Simulation summary

formula & symmetry & case & method & result \\
\hline
ScRhAs & P31m & P substituting for As (next to 6 Rh and 3 Sc), 1 in 9 & HSE06 & electronic DOS in a window of about ±0.4 eV centered on the Fermi energy 0.470 states/eV per atom \\
ordered PtS$_{0.75}$Se$_{0.75}$Te$_{0.5}$ & P1 & As$_\text{Te}$ center (site 1 of 2), 1 out of 4 & rVV10 & electronic DOS in a window of about ±0.4 eV centered on the Fermi energy 0.356 states/eV per atom \\
AuAgSb & F$\bar{4}$3m & - & HSE06 & electronic DOS in a window of about ±0.4 eV centered on the Fermi energy 0.292 states/eV per atom \\
V$_4$CP$_2$N & P$\bar{3}$m1 & neutral Va$_\text{N}$ center, supercell of 32 atoms & LDA & electronic DOS in a window of about ±0.4 eV centered on the Fermi energy 0.555 states/eV per atom \\
Ca$_2$Pd$_3$Bi & R$\bar{3}$m & Sr$_\text{Ca}$ center, doped with 12.5% strontium & r2SCAN+SOC & electronic DOS in a window of about ±0.4 eV centered on the Fermi energy 0.443 states/eV per atom \\
Cu$_6$As$_2$PS$_7$ & P1 & near configuration & WC & electronic DOS in a window of about ±0.4 eV centered on the Fermi energy 0.300 states/eV per atom \\
Sr$_2$Au$_3$Sn$_4$Ge & P$\bar{4}$m2 & neutral Ge$_\text{Au}$ center (5-fold site), supercell of 30 atoms & GGA-PBEsol & electronic DOS in a window of about ±0.4 eV centered on the Fermi energy 0.347 states/eV per atom \\
TiAu$_4$ & I4/m & Hf$_\text{Au}$ center, doped with 4.17% hafnium & GGA-PBEsol & electronic DOS in a window of about ±0.4 eV centered on the Fermi energy 0.664 states/eV per atom \\
VSnPt2Se8 & C2/m & - & BEEF-vdW & electronic DOS in a window of about ±0.4 eV centered on the Fermi energy 0.474 states/eV per atom; maximum site-projected spin moment 1.595 Bohr magnetons \\
Ta$_6$WC$_7$ & C2/m & - & r2SCAN+SOC & electronic DOS in a window of about ±0.4 eV centered on the Fermi energy 0.333 states/eV per atom \\
ordered CaZn$_2$In$_{1.5}$Ga$_{0.5}$ & P$\bar{4}$m2 & - & r²SCAN & electronic DOS in a window of about ±0.4 eV centered on the Fermi energy 0.339 states/eV per atom \\
Hf$_2$MoN$_3$ & P$\bar{6}$m2 & neutral N$_\text{i}$ center, supercell of 48 atoms & SG4 & electronic DOS in a window of about ±0.4 eV centered on the Fermi energy 0.372 states/eV per atom \\
PtPd$_{14}$Bi & Amm2 & neutral Pt$_\text{Pd}$ center (site 2 of 7), supercell of 32 atoms & rev-vdW-DF2 & electronic DOS in a window of about ±0.4 eV centered on the Fermi energy 1.517 states/eV per atom \\
Ti2HfNb2C5 & R3m & neutral Nb-on-Ti antisite (site 2 of 2), 40-atom cell & r2SCAN+SOC & electronic DOS in a window of about ±0.4 eV centered on the Fermi energy 0.266 states/eV per atom \\
Ta$_2$MnCo & P4/mmm & neutral Va$_\text{Ta}$ center, supercell of 32 atoms & r²SCAN & electronic DOS in a window of about ±0.4 eV centered on the Fermi energy 0.444 states/eV per atom; DOS spin polarization near E$_F$ 48.19 %; total spin moment m$_s$ of the cell 11.13 Bohr magnetons; maximum site-projected spin moment 1.577 Bohr magnetons \\
CaYSc$_2$Se$_4$ & P2/m & - & AM05 & electronic DOS in a window of about ±0.4 eV centered on the Fermi energy 0.525 states/eV per atom \\
1T-titanium disulphide & - & Br$_\text{S}$ center, doped with 5.56% bromine & rVV10 & electronic DOS in a window of about ±0.4 eV centered on the Fermi energy 0.443 states/eV per atom \\
SrCa3Pt & Pm-3m & neutral Sr-on-Ca antisite, 40-atom cell & GAM & electronic DOS in a window of about ±0.4 eV centered on the Fermi energy 0.662 states/eV per atom \\
Hf$_2$Ta$_3$Nb$_2$C$_7$ & R$\bar{3}$m & - & GGA-PBEsol & electronic DOS in a window of about ±0.4 eV centered on the Fermi energy 0.292 states/eV per atom; modulus of rigidity (Hill average) 219.5 GPa; VRH Young's modulus 532.6 GPa; elastic stiffness coefficient c$_{11}$ 585.6 GPa; elastic stiffness coefficient c$_{12}$ 153.5 GPa; elastic stiffness coefficient c$_{13}$ 188.0 GPa \\
PtAlO4 & I41md & N substituting for O (next to 2 Al and 1 Pt), 1 in 16 & r²SCAN & electronic DOS in a window of about ±0.4 eV centered on the Fermi energy 0.409 states/eV per atom \\
TiV$_3$S$_8$ & Immm & - & LDA & electronic DOS in a window of about ±0.4 eV centered on the Fermi energy 0.699 states/eV per atom \\
Ti$_3$Cu & P4/mmm & - & SG4 & electronic DOS in a window of about ±0.4 eV centered on the Fermi energy 1.060 states/eV per atom \\
Nb5Ru6Pt & Immm & - & r²SCAN & electronic DOS in a window of about ±0.4 eV centered on the Fermi energy 0.680 states/eV per atom \\
Pt5Pd3 & R-3m & neutral Pt vacancy (site 1 of 3), 32-atom cell & r²SCAN & electronic DOS in a window of about ±0.4 eV centered on the Fermi energy 1.528 states/eV per atom \\
YSi$_2$ (yttrium disilicide) & P6/mmm & Sn$_\text{Si}$ center, 1 out of 16 & WC & electronic DOS in a window of about ±0.4 eV centered on the Fermi energy 0.513 states/eV per atom \\
Y$_3$GeTe$_2$ & P$\bar{3}$m1 & - & HSE06 & electronic DOS in a window of about ±0.4 eV centered on the Fermi energy 0.282 states/eV per atom \\
YAg$_2$Si$_2$ & I4/mmm & Ti$_\text{Y}$ center, 1 out of 5 & MS1 & electronic DOS in a window of about ±0.4 eV centered on the Fermi energy 0.248 states/eV per atom; DOS spin polarization near E$_F$ 10.36 %; maximum site-projected spin moment 1.063 Bohr magnetons \\
ordered Ta$_{0.5}$Nb$_{0.5}$Sn$_2$ & I422 & - & r2SCAN+rVV10 & electronic DOS in a window of about ±0.4 eV centered on the Fermi energy 0.526 states/eV per atom; energy relative to the composition-weighted average of TaSn$_2$ and NbSn$_2$ in their I4/mcm forms -0.937 meV/atom \\
V$_2$NbMoTe$_8$ & Pmm2 & Hf$_\text{V}$ center (site 1 of 2), 1 out of 4 & SCAN+rVV10 & electronic DOS in a window of about ±0.4 eV centered on the Fermi energy 0.474 states/eV per atom; DOS spin polarization near E$_F$ 9.87 %; total spin moment m$_s$ of the cell 5.217 Bohr magnetons; maximum site-projected spin moment 1.574 Bohr magnetons \\
HfNiSi$_2$ & P2$_1$/m & - & r²SCAN & electronic DOS in a window of about ±0.4 eV centered on the Fermi energy 0.222 states/eV per atom \\
Li$_3$SrNb$_4$O$_{12}$ & Im$\bar{3}$ & - & r2SCAN+D3(BJ)-ATM & electronic DOS in a window of about ±0.4 eV centered on the Fermi energy 0.147 states/eV per atom \\
ordered PtSe$_{1.5}$Te$_{0.5}$ & P3m1 & - & OFR2 & electronic DOS in a window of about ±0.4 eV centered on the Fermi energy 0.306 states/eV per atom \\